Simulation summary

| compound | symmetry | system | theory | remark | result | expt. |
|---|---|---|---|---|---|---|
| lead tetraborate | Pmn2$_1$ | $\mathrm{P_{O}}$ center (site 1 of 4), 1/28 substitution | DFT-LDA | doubtful: differences from other cells or methods may come from unequal k-meshes, smearings or other settings | maximum local spin moment 0.794 Bohr magnetons | - |
| FeBiO$_4$ (110) | I4$_1$md | film thickness 4.8 Å | r2SCAN meta-GGA | - | maximum local spin moment 2.166 Bohr magnetons | - |
| EuTiO$_3$Cl | - | (100) surface slab, slab thickness of about 9 Å | HSE06 hybrid DFT | - | maximum local spin moment 5.929 Bohr magnetons | - |
| Pb$_2$TaRuO$_6$ (11$\bar{2}$0) | R$\bar{3}$ | film thickness 5.6 Å | HSE06 hybrid DFT | - | maximum local spin moment 0.571 Bohr magnetons | - |
| manganese(IV) oxide (001) | Fd$\bar{3}$m | film thickness 8.0 Å | vdW-DF2 | not the ground state | maximum local spin moment 2.690 Bohr magnetons | - |
| NaTmS$_2$O$_8$ | P2$_1$/m | - | HISS | - | maximum local spin moment 1.978 Bohr magnetons | - |
| Ag$_2$RuBr$_6$ | - | neutral $\mathrm{Vac_{Ru}}$ center in a sheet, 36-atom simulation cell | HSE12s | - | maximum local spin moment 1.456 Bohr magnetons | - |
| karrooite (magnesium dititanate) | - | $\mathrm{Ir_{Mg}}$ center, 1/6 substitution | MS-B86bl | - | maximum local spin moment 0.108 Bohr magnetons | - |
| KAgReBr$_6$ | P312 | - | HSE06 hybrid DFT | - | maximum local spin moment 2.629 Bohr magnetons | - |
| Pd2CoCuO4 | P2/m | - | HSE06 hybrid DFT | - | maximum local spin moment 0.962 Bohr magnetons | - |
| HfVO$_4$ (010) | P2/c | film thickness 5.1 Å | r2SCAN meta-GGA | - | maximum local spin moment 0.789 Bohr magnetons | - |
| BaSrCrO4 | P21/m | (010) surface, 14.4 Å film | DFT (PBEsol) | - | maximum local spin moment 1.471 Bohr magnetons | - |
| Co$_2$NiCu$_3$Al$_6$ | Cm | - | BEEF-vdW | doubtful | maximum local spin moment 0.281 Bohr magnetons | - |
| NaSr2RuO6 | P21/c | - | r2SCAN meta-GGA | - | maximum local spin moment 0.616 Bohr magnetons | - |
| Mn$_8$N | Fm$\bar{3}$m | - | HSE06 hybrid DFT | - | maximum local spin moment 4.053 Bohr magnetons | - |
| MgMnF$_4$ | C2/c | - | r2SCAN meta-GGA | - | maximum local spin moment 4.443 Bohr magnetons | - |
| CeSbTe | - | (001) film, about 9 Å thick, with S for the outermost Te | WC | - | maximum local spin moment 0.709 Bohr magnetons | - |
| NdTe2 | P4/nmm | - | optPBE-vdW | - | maximum local spin moment 3.081 Bohr magnetons | - |
| Hf$_4$VS$_8$Se$_2$ | Cm | freestanding sheet, 2L | HISS | - | maximum local spin moment 1.130 Bohr magnetons | - |
| dittmarite-type KH$_2$MnPO$_5$ (100) | - | film thickness 5.7 Å | mTASK | not the ground state | maximum local spin moment 4.639 Bohr magnetons | - |
| nickel(II) stannate (10$\bar{1}$1) | R$\bar{3}$ | film thickness 8.6 Å | WC | - | maximum local spin moment 1.556 Bohr magnetons | - |
| Cs4RhO4 | C2/m | - | WC | - | maximum local spin moment 1.413 Bohr magnetons | - |
| H$_4$MnO$_2$Cl$_2$ | C2/m | - | HSE06 hybrid DFT | not the ground state | maximum local spin moment 4.203 Bohr magnetons | - |
| neptunium(III) iodide | Cmcm | freestanding sheet, 2L | HSE06+D3(BJ) | - | maximum local spin moment 3.878 Bohr magnetons | - |
| CdI2-type cobaltous bromide | - | - | r2SCAN+rVV10 | - | maximum local spin moment 2.605 Bohr magnetons | ordered moment 2.86 μB (for Co, 4.2 K) |
| Rb$_2$NaMnO$_4$ | P2$_1$/m | - | DFT-LDA | - | maximum local spin moment 1.345 Bohr magnetons | - |
| K$_2$H$_2$Co$_3$V$_2$O$_{10}$ | C2/m | - | HSE06 hybrid DFT | - | maximum local spin moment 2.694 Bohr magnetons | - |
| Cs2MoOBr5 | I4mm | (100) surface, 11.2 Å film | DFT-LDA | - | maximum local spin moment 0.809 Bohr magnetons | - |
| Na$_2$RhF$_6$ | P$\bar{3}$1m | - | DFT-LDA | - | maximum local spin moment 0.629 Bohr magnetons | - |
| AgCuF$_3$ (100) | Pnma | film thickness 11.1 Å | r2SCAN meta-GGA | - | maximum local spin moment 0.779 Bohr magnetons | - |
| ordered In$_{0.25}$Al$_{0.75}$P$_{0.75}$Sb$_{0.25}$ | R3m | neutral $\mathrm{Vac_{Al}}$ center (next to 1 P and 3 Sb), 32-atom simulation cell | PBEsol+SOC | - | maximum local spin moment 0.203 Bohr magnetons; largest magnitude of the atomic orbital moment μ$_L$ 0.002 Bohr magnetons | - |
| BaFe2B2O7 | R32 | - | mBEEF | not the ground state | maximum local spin moment 4.102 Bohr magnetons | - |